amorphous Ga-Zn oxide (Ga:Zn = 1:2), O atom (bonded to 2 Ga and 1 Zn; 3.90 Å from the defect) at an O vacancy holding one H (charge -1; as H on metal; the missing O was bonded to 1 Ga and 2 Zn; nearest metals Zn at 1.3 Å, Zn at 2.0 Å, Ga at 2.7 Å, Ga at 3.2 Å and Ga at 3.4 Å) | r2SCAN meta-GGA (remark: such values missed their lab check; a learned potential made the glass; metals trap two of the electrons, and in HSE06 such forms are almost never as stable as charge +1) | NQCC C_Q for ¹⁷O 5.11 MHz | electric-field-gradient (EFG) asymmetry η 0.69
wurtzite AlN in P63mc, Ga on Al's site next to S on N's site, in its lowest form at each charge | r2SCAN meta-GGA (remark: not checked against measurements) | transition level ε(0/-1) measured from the VBM 4.68 eV | pressure coefficient of ε(0/-1) − E_V 22 meV/GPa | d(E_C − E_T)/dp, 0/-1 level 21 meV/GPa